Computed values

| Crystal | Space group | Case | Theory | Remark | Result |
|---|---|---|---|---|---|
| reaction Hf(CH3O)(MeCp)2(CH3)* → Hf(CH3O)(MeCp)2* + CH3* on Si-terminated HfSi(210) (axes b < c < a) | - | - | optB88-vdW//rev-vdW-DF2 | this method puts whole depositions too far uphill | ΔE of reaction with adsorbates at infinite separation -0.16 eV |
| Se-doped 2H-MoS2 (P63/mmc, 6.25% of S sites substituted, 2.3×10²¹ cm⁻³) | - | layered bulk, periodic dopants (q = 0), undoped r2SCAN+rVV10 cell, w/o SOC | TASK on r2SCAN+rVV10 geometries | not checked against measurements | electron–dopant scattering potential (rms matrix element × cell volume) for states 1.14 Å⁻¹ apart and 0.02 eV from the band edge 6 eV Å³ |
| hydroxylated wurtzite-phase ZnO(10-10) carrying 3.0 terminal and 3.0 bridging OH with 3.0 co-adsorbed H2O per nm² | - | Ga atom (in C2H6Ga; bonded to 2 C, and to 2 O of the surface) of the adsorbed product of the step O-H* + GaMe3 → O-GaMe2* + CH4, adsorbate coverage of 0.75 per nm² | r2SCAN ΔSCF on r2SCAN+rVV10 geometries | its lab check passed, but had no case like this; its calibration, in a metal, may not carry over; the product may have lower forms | Ga 2p3/2 binding energy (referenced to the vacuum level of the adsorbate-free surface, calibrated to one measured line) 1121.75 eV |
| second transition state (TS2) in the mechanism by which HF cleaves the Zr–O bond of Zr(OH)F2-OZr(OH)3 (a cluster representing ZrO2) in water | - | 3 further explicit waters, etchant at 1 mol/L, a path on which the metal first binds the new group; at this point: H transfer | ωB97M-V/SMD//B3LYP-D4 | - | Zr-O Wiberg bond order (bond to the leaving group) 0.75; q_IAO(central Zr) 1.85 e; leaving-oxygen IAO charge -0.87 e |
| Se_S in free-standing monolayer penta-PdS2 | - | - | dielectric-dependent range-separated hybrid r2SCAN | - | lowest-energy charge state for a mid-gap Fermi level 0.00 e; lone stable charge state 0.00 e |
| amorphous InGaO_x (In/Ga = 1/1) | - | 16 O atoms (those within 4 Å of the defect) at an O vacancy holding two H (charge 0; as two H on metals; the missing O was bonded to 2 In and 1 Ga; nearest metals Ga at 1.7 Å, In at 2.2 Å, In at 2.2 Å, In at 3.6 Å and Ga at 3.7 Å) | DFT-r2SCAN | not checked against measurements; a learned potential made the glass | average initial-state O 1s BE shift vs. the same atoms in the defect-free cell -0.02 eV |
| monoclinic ZrO2 | P21/c | Mo on Zr's site, in its lowest form at each charge | DD-r2SCAN | not checked against measurements | relaxation volume (charge state +1, electron reservoir at the VBM) -5.6 Å^3; trace of the relaxation volume tensor for q = +1, E_F at the CBM -5.3 Å^3 |
| diffusion of the pair of substitutional As and a vacancy on Si sites along the Σ3 (112)[1-10] symmetric tilt grain boundary in diamond-cubic Si | - | charge state q = 0 | DFT-HSE06 | not checked against measurements | diffusion barrier along [1-10] 2.07 eV; diffusion barrier along [11-1] 2.36 eV; minimum migration barrier over directions, relative to the bulk value 0.90 eV; migration barrier in the easiest direction minus the bulk's, plus the segregation energy 0.06 eV |
| dissociative loss of I from Al(CH3CH(CH2)CH3)3I* to Al(CH3CH(CH2)CH3)3* + I* on Al-terminated ZrAl3(110) of D0₂₃ type | - | - | harmonic transition-state theory on RPBE//rev-vdW-DF2 | an adsorbate has partly split; a reactant or product has no intact minimum | 200 °C forward rate constant, log10(k/s⁻¹) 4.4; 300 °C forward rate constant, log10(k/s⁻¹) 5.7; 400 °C forward rate constant, log10(k/s⁻¹) 6.7 |
| Ti(NMe2)4 adsorbed on bare In0.5Ga0.5As(110) | - | coverage 0.51 per nm², intact | r2SCAN+rVV10 | the alloy is an ordered stand-in | Bader charge on the adsorbate (net, positive for electron loss) 0.09 e; ΔE_vac on adsorption -1.04 eV |
| RuH(PF3)4* → Ru(PF3)4* + H* on Al/Ru-terminated RuAl(110) | - | - | harmonic transition-state theory on rev-vdW-DF2 | this method missed its lab check on barriers; the barrier may be too low, as DFT didn't follow the whole path | 200 °C forward rate constant, log10(k/s⁻¹) 10.6; 300 °C forward rate constant, log10(k/s⁻¹) 11.0; 400 °C forward rate constant, log10(k/s⁻¹) 11.3; log₁₀(k_−1/s⁻¹), reverse step, per site with θ = 1 for each reacting adsorbate, T = 300 °C 6.9 |
| titanium silicon carbide | P6_3/mmc | Cd_Ti defect, lowest-energy inequivalent site | DFT-r2SCAN | - | Bader charge on Cd 0.52 e; Cd site moment, m(Cd) 0 μ_B; relaxation volume 6.8 Å^3; closest Cd-C contact 2.40 angstrom; closest Cd-Si contact 2.75 angstrom; closest Cd-Ti contact 3.10 angstrom |
| amorphous Ga-Zn oxide (Ga:Zn = 1:1) | - | O atom (bonded to 2 Ga and 2 Zn at 1.90 to 2.00 Å), defect-free, quenched sample 4 | LAK on r2SCAN geometries | such values missed their lab check; a learned potential made the glass | ¹⁷O quadrupole coupling C_Q (eQV_zz/h) 1.58 MHz |
| zirconium carbide | Fm-3m | one B atom captured by the Zr monovacancy, B coordination: 4 C, host C off-site | DFT-r2SCAN | rough, from a coarse k-mesh | relaxation volume -5.1 Å^3 |
| SiO2 on Si(111) | - | Si atom (bonded to 4 O at 1.59 to 1.64 Å; 4.0 Å from the defect's centre; 2.2 Å into the amorphous SiO2 from the interface) at an O dangling bond (backed by one Si) (charge 0; spin moment 1 μB; 4.2 Å into the amorphous SiO2 from the interface) in a stack | HSE06 ΔSCF | atoms' shifts narrowly missed their lab check; one small model of the interface; the mean of any spin-split line; atoms move off their sites; the defect has rebonded away from its first site; the frozen core made Si's shifts 12% too large in test molecules | ΔE_B(Si 2p) relative to the same atom in the defect-free system 0.25 eV |
| entrance-channel complex of the gas-phase Ga(C2H5)(CH3O)2 + CH3OH → Ga(CH3O)3 + C2H6 protolysis | - | singlet spin state | ωB97M-V//ωB97X-D3(BJ) | not checked against measurements | H_rel (298 K, separated reactants as zero) -68.8 kJ mol⁻¹ |
| MoC | P-6m2 | Mg migration by the vacancy mechanism, on Mo's site, paired with a vacancy of Mo, rich limits set by the pure elements or spontaneous vacancies, ignoring other compounds | DFT-r2SCAN | this method missed its lab check; diffusion in real samples may be far faster | activation energy of diffusion with equilibrium vacancies, Mo-rich 8.39 eV; activation energy of diffusion with equilibrium vacancies, C-rich 7.96 eV |
| a free-standing (0001) film of 7 cation layers cut from wurtzite (P63mc) GaN | - | 2×2 cell, with 3 × (OH⁻ added on the positive face and H⁺ added on the negative face), doped with 1 Sc for Ga per 35 Å² cell, dopants in the outermost cation layer at the polarization's positive face | PBEsol on r2SCAN+rVV10 geometries | the same calculation in r2SCAN+rVV10 missed its lab check | ΔE_seg from the slab center, negative if favorable -1.859 eV per Sc |
| ZrO2 on Al2O3 (both amorphous) | - | O atom (bonded to 3 Zr at 2.07 to 2.19 Å; 1.6 Å from the defect's centre; 2.6 Å into the amorphous ZrO2 from the interface) at an O vacancy (charge +2; 4.1 Å into the amorphous ZrO2 from the interface) in a stack | DFT-HSE06 | one small model of the interface; includes a wider rearrangement of the stack | net charge on O from ground-state IAO population analysis -0.79 e |
| N3 Nb4 | I4/mmm | Li_i diffusion | DFT-r2SCAN | not checked against measurements | in-plane migration barrier, (001) plane 1.53 eV; migration energy for three-dimensional diffusion 1.91 eV; formation energy of the highest transition state for Li migration, referenced to bulk Li 5.02 eV |
| clean bixbyite In2O3(111) surface | - | surface O atom (bonded to 3 In, and to Mo of the adsorbate; 0.3 Å below the adsorbate-free surface's top heavy atom) beside intact adsorbed MoO2Cl2, adsorbate coverage of 0.56 per nm² | r2SCAN on r2SCAN+rVV10 geometries | at best metastable, as a reacted form is lower | O Bader charge (ground state) -1.22 e; final-state Bader charge of O, including the core-hole charge -0.80 e |
| [Ce(C6H4O2)2(OH)(H2O)]²⁻ dianion in the aqueous phase | - | roughly trigonal prismatic, doublet, ligand bound by 4 phenolic O; ligand, in any protonation state: catecholate | ωB97M-V/SMD//B3LYP-D4 with no outer waters | - | Ce charge in Knizia's intrinsic atomic orbital scheme 1.33 e; mean intrinsic atomic orbital charge per catecholate ligand -1.37 e; total IAO partial charge of the H₂O ligand 0.01 e; IAO fragment charge of the hydroxido ligand -0.60 e; net atomic charge of the most positive H from IAO population analysis 0.409 e; Ce spin population 1.01 |
| Al(N(CH3)2)(acac) adsorbed on Al-terminated Ni2Al3(10-11) | - | acac: acetylacetonate | rev-vdW-DF2 | this method missed its lab check | formation energy E_f with respect to solid aluminum and gaseous CH4, H2O, NH3 and H2 2.61 eV |
| Si dangling bond (backed by three O) with added OH near the interface of SiO2 on Si0.75Ge0.25(001) strained to Si | - | 3.6 Å from interface 2 on the amorphous SiO2 side | DFT-r2SCAN | one site in one model; shallow levels aren't counted; a lower structure may be missing | charge state stable throughout the band gap of Si0.75Ge0.25 0.00 e |